DFT results

compound & symmetry & method & elastic constant C44 [GPa] & elastic constant C55 [GPa] & elastic constant C66 [GPa] & elastic constant C15 [GPa] & elastic constant C25 [GPa] & elastic constant C35 [GPa] \\
\hline
monoclinic CaLaCrVO₆ & Pc, No. 7 & r2SCAN+U & 97.2 & 101 & 108 & 0.5 & 3.0 & -4.7 \\